Simulation summary

## reaction N2H4* → 2 NH2* on Ru(10-15) precovered with 0.6 cymene per nm², 1.69 nm² cell, cymene: p-cymene
rev-vdW-DF2 results
remark: this method missed its lab check on clean surfaces' barriers; the search may have missed a lower arrangement of the layer; the clean surface's cell may differ in width
ΔETS relative to the clean surface (gas-phase reference for both): 0.32 eV